Co2RuNi (P-6m2); LAK (remark: not the ground state); magnetic moment per atom: 1.40 Bohr magnetons per atom
HfO2 (C2/m), +1.6% biaxial strain in the (100) plane, other dimensions held; r2SCAN; strain energy per atom: 9.274 meV atom⁻¹; average in-plane stress (σ_xx + σ_yy)/2 (tensile > 0): 6.576 GPa